Calculated properties

With r²SCAN, we obtain for MnIrAl2 [I4/mmm] an Al NQCC (absolute value) of 1.70 MHz and a highest pure quadrupole resonance frequency of aluminum of 0.511 MHz.
With r²SCAN, we obtain for La2Ir4ZnSb3 [P-4m2] a Zn NQCC (absolute value) of 0.895 MHz and a highest pure quadrupole resonance frequency of zinc of 0.268 MHz.
With r²SCAN, we obtain for BaPdAuIn [R3m] a Pd NQCC (absolute value) of 138 MHz, a highest pure quadrupole resonance frequency of palladium of 41.3 MHz, a main component Vzz of the EFG tensor at In of 19.0 ×10²¹ V/m², an asymmetry parameter of the electric field gradient at In of 0.00, an In NQCC (absolute value) of 354 MHz and a highest pure quadrupole resonance frequency of indium of 59.0 MHz.
With r²SCAN, we obtain for Rb2Al2O(PO4)2 [P-1] an Al NQCC (absolute value) of 8.62 MHz, a highest pure quadrupole resonance frequency of aluminum of 2.58 MHz, a main component Vzz of the EFG tensor at P of -4.46 ×10²¹ V/m² and an asymmetry parameter of the electric field gradient at P of 0.16.
Calculations on KNa2NiO2 [I4/mmm] with r²SCAN yield a Na NQCC (absolute value) of 6.53 MHz, a highest pure quadrupole resonance frequency of sodium of 3.29 MHz, a main component Vzz of the EFG tensor at Ni of 17.1 ×10²¹ V/m², an asymmetry parameter of the electric field gradient at Ni of 0.96, a Ni NQCC (absolute value) of 66.9 MHz and a highest pure quadrupole resonance frequency of nickel of 38.3 MHz.
With r²SCAN, we obtain for Sc6InAs2Se3 [C2/m] an As NQCC (absolute value) of 5.68 MHz and a highest pure quadrupole resonance frequency of arsenic of 3.18 MHz.
With r2SCAN+rVV10, we obtain for LiCd2AlTe4 [I-4] an Al NQCC (absolute value) of 0.453 MHz, a highest pure quadrupole resonance frequency of aluminum of 0.136 MHz, a main component Vzz of the EFG tensor at Te of -22.1 ×10²¹ V/m² and an asymmetry parameter of the electric field gradient at Te of 0.60.
Calculations on HfTi2Al3 [Cmmm] with r²SCAN yield a Ti NQCC (absolute value) of 14.6 MHz and a highest pure quadrupole resonance frequency of titanium of 3.12 MHz.
With r²SCAN, we obtain for LaCu2Al4Si [P4/nmm] an Al NQCC (absolute value) of 6.06 MHz, a highest pure quadrupole resonance frequency of aluminum of 1.67 MHz, a main component Vzz of the EFG tensor at Si of -1.36 ×10²¹ V/m² and an asymmetry parameter of the electric field gradient at Si of 0.00.
With r²SCAN, we obtain for SrPd2Al2 [I4/mmm] a Pd NQCC (absolute value) of 45.2 MHz, a highest pure quadrupole resonance frequency of palladium of 13.6 MHz, a main component Vzz of the EFG tensor at Al of -0.62 ×10²¹ V/m², an asymmetry parameter of the electric field gradient at Al of 0.00, an Al NQCC (absolute value) of 2.20 MHz and a highest pure quadrupole resonance frequency of aluminum of 0.661 MHz.
With r2SCAN+U, we obtain for Ba2MnNbO6 [Pnma] a Mn NQCC (absolute value) of 21.8 MHz, a highest pure quadrupole resonance frequency of manganese of 6.44 MHz, a main component Vzz of the EFG tensor at Nb of -3.57 ×10²¹ V/m², an asymmetry parameter of the electric field gradient at Nb of 0.41, a Nb NQCC (absolute value) of 27.6 MHz and a highest pure quadrupole resonance frequency of niobium of 4.54 MHz.
Calculations on NaOH [Pbcm] with r²SCAN yield an O NQCC (absolute value) of 8.53 MHz, a highest pure quadrupole resonance frequency of oxygen of 2.56 MHz, a main component Vzz of the EFG tensor at H of 4.38 ×10²¹ V/m², an asymmetry parameter of the electric field gradient at H of 0.01, a H NQCC (absolute value) of 0.303 MHz and a highest pure quadrupole resonance frequency of hydrogen of 0.228 MHz.